First-principles data

[HISS] trigonal NiCu₃Al₂ (P3m1): DOS near E_F (about ±0.4 eV) = 0.293 states/eV per atom
[DFT-PBEsol] D022 VAl3 (I4/mmm), Fe substituting for V, 20% Fe: a = 3.747 Å, unit-cell parameter c = 8.141 Å, average distance from the dopant site to its 12 nearest neighbors = 2.714 Å, volume change per atom = -0.932 %
[rev-vdW-DF2] orthorhombic Sc₂Co₂Zn (100) surface (Immm), 7.9 Å thick: electron work function = 4.09 eV
[DFT-PBEsol] Ti2Si3C5 (I-4m2): calculated widest DOS gap near the Fermi level E_F = 0.233 eV, calculated highest occupied to lowest unoccupied eigenvalue gap = 0.233 eV
[BLYP] tetragonal IrO₂ (P4₂/mnm), Li(Ir) defect, 1 of 8 replaced: DOS near E_F (about ±0.4 eV) = 0.485 states/eV per atom
[DFT-PBEsol] beta-Hg (I4/mmm): a = 3.734 Å, unit-cell parameter c = 3.426 Å; vs experimental value: a = 3.995, c = 2.825 Å (β, body-centred tetragonal)
[DFT-PBEsol] tetragonal MnNi₂Ga₃ (110) surface (P4/mmm), 5.8 Å thick: electron work function = 4.76 eV
[SCAN+rVV10] monoclinic LuSbI₆ (C2): effective mass of electrons = 1.38 mₑ
[r2SCAN+rVV10] monoclinic InGa₂P₃ (P2), V(Ga)⁰ defect (site 2 of 3), 24-atom cell, chemical potentials of the pure elements: E_f = 4.54 eV
[PBEsol+D3(BJ)] monoclinic SrCuBiS₃ (010) surface (P2₁/m), 7.9 Å thick: E_vac − E_VBM = 4.39 eV
[Stillinger-Weber (force field)] Zn2SeTe (I-42d), (110) surface, 14.5 Å film: specific surface energy = 0.82 J m⁻²
[HSEsol] Hf4SeS (P-6m2): DOS near E_F (about ±0.4 eV) = 0.367 states/eV per atom
[DFT-HSE06] Y3PtZn2 (P-3m1), neutral H interstitial, 36-atom cell, from the pure elements (remark: doubtful: it includes the strain energy of another functional's geometry): E_f = -0.16 eV
[DFT-HSE06] tetragonal V₂MoSi (P4₂/mmc), v(Si)⁰ defect, periodic cell with 32 atoms (remark: doubtful: the average over energy may be far from the value at the Fermi level itself, and can even change the other way): DOS near E_F (about ±0.4 eV) = 0.574 states/eV per atom
[r2SCAN+D3(BJ)-ATM] K2HOBr (P21/m), (010) surface, 6.3 Å film: EA = 1.04 eV
[DFT-PBEsol] tetragonal Zr₂ZnIn (110) surface (P4/mmm), 4.3 Å thick: specific surface energy = 1.57 J m⁻²
[DFT-r2SCAN] hexagonal Sr₂RuGa₃ (101̄0) surface (P6₃/mmc), 9.9 Å thick: DOS near E_F (about ±0.2 eV) = 0.584 states/eV per atom
[OFR2] cubic MgSc₃O (Pm3̄m), Mg(Sc)⁰ defect, periodic cell with 40 atoms: DOS near E_F (about ±0.4 eV) = 0.679 states/eV per atom
[optB88-vdW] orthorhombic Ca₂Pt₃AlSi₄ (C222): DOS near E_F (about ±0.4 eV) = 0.354 states/eV per atom
[HISS] monoclinic Sc₆N₅ (C2/m): DOS near E_F (about ±0.4 eV) = 0.176 states/eV per atom
[HSEsol] CaZnIn (Pnma): DOS near E_F (about ±0.4 eV) = 0.339 states/eV per atom
[DFT-r2SCAN] orthorhombic Cr₃GeC (Cmcm), C(Ge)⁰ defect, 30-atom cell, chemical potentials of the pure elements (remark: doubtful): E_f = 1.88 eV
[DFT-HSE06] Rb2ThCl2I4 (C2/m), neutral O interstitial, 36-atom cell: maximum host-atom displacement Δr_max = 1.147 Å
[r2SCAN+rVV10] rhombohedral CaSnGeP₂ (R3m) (remark: doubtful): n at 589 nm = 4.205
[rVV10] monoclinic Sn₂PtS₄Se₂ (Cm) (remark: doubtful: it relaxed to a cell whose proportions differ from the given one's by over 8%): harmonic mean of the directional hole effective masses = 0.449 mₑ, Voigt–Reuss–Hill shear modulus = 22.51 GPa, E_Hill = 56.75 GPa, VRH Poisson's ratio = 0.261
[OFR2] orthorhombic ScNiZn₄ (Pmma): DOS near E_F (about ±0.4 eV) = 0.484 states/eV per atom
[mBEEF] K5AuP2 (R-3m), (11-20) surface, 13.9 Å film: E_vac − E_VBM = 2.51 eV
[DFT-PBEsol] YbPd₂Si, (010) slab, around 10 angstroms thick, outermost palladium swapped out for gold: average nearest-neighbour interatomic distance = 2.538 Å, thickness t measured between outermost atomic centres = 9.576 Å, d_NN between a substituted site and the rest of the film = 2.469 Å
[r2SCAN+rVV10] trigonal TlCoBiCl₆ (112̄0) surface (P312), 10.0 Å thick (remark: doubtful: it includes the strain energy of another functional's geometry): specific surface energy = 0.25 J m⁻²
[DFT (LDA)] orthorhombic ordered Ga₀.₆Al₀.₄P (100) surface (Imm2), 3.9 Å thick: E_vac − E_VBM = 5.99 eV
[rev-vdW-DF2] rhombohedral SrTiO₃ (112̄0) surface (R3̄), 10.7 Å thick: EA = 2.37 eV; vs experimental value: SrTiO3 (Pm-3m): electron affinity = 3.9 eV
[DFT-r2SCAN] ScCuOS (P4/nmm), (100) surface, 12.6 Å film (remark: doubtful: it includes the strain energy of another functional's geometry): specific surface energy = 0.97 J m⁻²